DFT results

Q: What does r2SCAN+D4 give for SbI3Cl6 (space group C2)?
A: The formation energy is -0.58 eV/atom.

Q: What does HSE06+D3 give for hexagonal LaHBr₂ (space group P6₃/mmc, #194)?
A: The formation energy is -1.81 eV/atom.

Experimentally, MnO2 (phase not stated) has a formation enthalpy of -518 kJ/mol (298 K).
Q: What does r2SCAN+U give for MnO2 (space group R-3m)?
A: The formation energy is -1.78 eV/atom.

Task: estimate the r2SCAN result for PrMg2Rh2Zn2 (space group P42/mnm).
Answer: formation energy -0.48 eV/atom

Q: What does r2SCAN+U give for rhombohedral NaMn₂F₆ (space group R3, #146)?
A: The formation energy is -2.87 eV/atom.

Q: What does r2SCAN+rVV10 give for cubic KBe₁₃ (space group Fm3̄c, #226)?
A: The formation energy is 0.12 eV/atom.

Q: What does r2SCAN give for Ni6Ge2C (space group P-62m)?
A: The formation energy is -0.08 eV/atom.

Task: estimate the r2SCAN result for CePdSn (space group Pnma).
Answer: formation energy -0.93 eV/atom

Q: What does r2SCAN+U give for FeThI5Cl (space group P1)?
A: The formation energy is -1.15 eV/atom.

Q: What does rev-vdW-DF2 give for orthorhombic KAuO₂ (space group Pmmm, #47)?
A: The formation energy is -0.91 eV/atom.

Task: estimate the r2SCAN result for LaCo4B (space group Cmmm) (no spin).
Answer: formation energy 0.04 eV/atom

Q: What does r2SCAN give for orthorhombic Tl₂CdF₄ (space group Pnnm, #58)?
A: The formation energy is -2.11 eV/atom.

Q: What does r2SCAN give for monoclinic VRh₃Ge₂ (space group P2₁/m, #11)?
A: The formation energy is -0.51 eV/atom.

Task: estimate the PBE result for RbMnP (space group P4/nmm).
Answer: formation energy -0.43 eV/atom

Q: What does r2SCAN give for monoclinic KMgGeS₃ (space group Cm, #8)?
A: The formation energy is -1.15 eV/atom.

Q: What does PBEsol give for hexagonal Ti₃Ru₄B₃ (space group P6₃mc, #186)?
A: The formation energy is -0.53 eV/atom.

Q: What does r2SCAN+rVV10 give for monoclinic Mn₂Fe₆O₁₁ (space group P2, #3)?
A: The formation energy is -1.71 eV/atom.

Q: What does r2SCAN give for CsPtSb (space group P-6m2)?
A: The formation energy is -0.45 eV/atom.

Q: What does r2SCAN+rVV10 give for monoclinic BaCuNbSe₄ (space group C2, #5)?
A: The formation energy is -1.20 eV/atom.

Task: estimate the r2SCAN result for tetragonal BaPbZr₂O₆ (space group P4/mmm, #123).
Answer: formation energy -3.12 eV/atom

Task: estimate the PBE result for W5SiB2 (space group I4/mcm).
Answer: formation energy -0.27 eV/atom

Q: What does PBE0 give for tetragonal LiYF₄ (space group I4₁/a, #88)?
A: The formation energy is -3.95 eV/atom.

Q: What does r2SCAN+rVV10 give for monoclinic AgPbI₃ (space group C2/m, #12)?
A: The formation energy is -0.52 eV/atom.

Experimentally, PbS (Fm-3m) has a formation enthalpy of -23.5 kcal/mol (298 K).
Task: estimate the r2SCAN result for rhombohedral PbS (space group R3m, #160).
Answer: formation energy -0.54 eV/atom

Q: What does r2SCAN give for La3Cu3Bi4 (space group I-43d)?
A: The formation energy is -0.77 eV/atom.

Task: estimate the r2SCAN+rVV10 result for monoclinic Li₂Hg₃S₄ (space group Cm, #8).
Answer: formation energy -0.61 eV/atom

Task: estimate the r2SCAN+rVV10 result for tetragonal Rb₃Mn₂As₂Cl (space group I4mm, #107).
Answer: formation energy -1.03 eV/atom

Task: estimate the PBE result for hexagonal Ti₂ZnO (space group P6₃/mmc, #194).
Answer: formation energy -1.32 eV/atom

Task: estimate the r2SCAN result for tetragonal KCaCo₄As₄ (space group P4/mmm, #123).
Answer: formation energy -0.47 eV/atom

Q: What does PBE give for tetragonal TbFeSi (space group P4/nmm, #129)?
A: The formation energy is -0.63 eV/atom.

Q: What does r2SCAN+U give for monoclinic FeTiO(PO₄) (space group C2/c, #15)?
A: The formation energy is -2.55 eV/atom.

Q: What does r2SCAN give for NaTlHfF6 (space group P4/nmm)?
A: The formation energy is -3.40 eV/atom.